Computed values

r²SCAN predicts that monoclinic Cu27Pb2Sn24Sb4 (C2/m, #12) (remark: with spin-orbit coupling) has an energy relative to competing phases of 51 meV/atom. r²SCAN+rVV10 predicts that La2Se2S (Pnma) has a shear modulus of 35 GPa and a modulus of elasticity in tension of 91 GPa. r²SCAN gives the trigonal Ca4Bi2O9 (0001) surface (P-3c1, #165) a γ_surf of 0.87 J m⁻². LDA predicts that the orthorhombic AuAl (111) surface (Pnma, #62) has a γ_surf of 1.28 J m⁻². HSE06 with spin-orbit coupling gives hexagonal In4AsP3 (P63mc, #186) an offset of the lowest direct bandgap above the fundamental bandgap (HSE06 hybrid functional with spin–orbit interaction) of 0.00 eV and a decrease in the HSE06 bandgap on including SOC of 0.06 eV. r²SCAN predicts that hexagonal LuPt2In (P63/mmc, #194) has a shear modulus of 43 GPa and a modulus of elasticity in tension of 116 GPa. r²SCAN gives a neutral O vacancy in rhombohedral Zn3Al3O8 (R-3m, #166) a vacancy-induced change in total magnetic moment of -2.04 Bohr magnetons. r²SCAN+rVV10 predicts that CsSeS (P21/c) has a Wulff-shape surface energy Σγ_hkl A_hkl/ΣA_hkl of 0.24 J m⁻², a percentage of total facet area from the dominant form in the equilibrium morphology of 26 %, a particle flatness (Wulff model) of 1.21, a Wulff shape elongation of 1.21, a sphericity Ψ of the equilibrium particle shape of 0.92 and an E_form (5 nm NP) of -0.763 eV per atom. r²SCAN gives the orthorhombic BaCuSi (102) surface (Pnma, #62) a γ_surf of 0.72 J m⁻². r²SCAN gives rhombohedral NaSc(CO3)2 (R-3, #148) an atomic volume of 11.0 Å3/atom. DD-r²SCANH with spin-orbit coupling gives rhombohedral Sn3Ge3N8 (R-3m, #166) a DD-r²SCANH Eg(min. direct) − Eg(fundamental) of 0.00 eV. r²SCAN predicts that hexagonal Ta36InSi17C18 (P-6m2, #187) has a shear modulus of 118 GPa and a modulus of elasticity in tension of 303 GPa. r²SCAN+rVV10 predicts that monoclinic Nb2W2O11 (C2/m, #12) has a heat of formation of -2.55 eV per atom. r²SCAN gives Y2SiO5 (P21/c) an electron self-trapping energy of 0.57 eV, a self-trapped electron level depth of 1.50 eV and an Y-site electron polaron level below the conduction band edge of 1.50 eV. r²SCAN predicts that RbCaAu2As2 (P-3m1) (element: H) has an average binding energy of interstitial H of -0.09 eV, a volume expansion upon H insertion of -0.8 % and a number of H atoms inserted per formula unit of 1. r²SCAN+rVV10 predicts that hexagonal Sr3(BO3)P (P63/mmc, #194) has a net magnetization of 0.00 μB per atom.